Calculated properties

intermetallic Y3ScIn4 (P4/mmm, no. 123); DFT (r2SCAN); unscreened plasma energy of free electrons 3.36 eV; least unscreened plasma energy over polarisations 2.77 eV; lowest plasmon 12.54 eV; plasmonic quality −ε1/ε2 at 633 nm 0.11; sunlight absorbed by an opaque piece 40 %; daylight through a 10 nm film 20 %
Cl5HHgK2 (Cmc21, no. 36); r2SCAN+rVV10; nearest neighbours (H–Cl) 1.38 Å; nearest neighbours (Hg–Cl) 2.40 Å; nearest neighbours (K–Cl) 3.07 Å